{"compound": "NiAs-type nickel bismuthide", "space_group": "P63/mmc", "method": "DFT (r2SCAN)", "electronic density of states near the Fermi level (within about 0.4 eV) [states/eV per atom]": 0.623}
{"compound": "Co4Cu3Ag", "space_group": "P-6m2", "method": "PET-OMat-S (machine-learned potential)", "B_0 [GPa]": 156}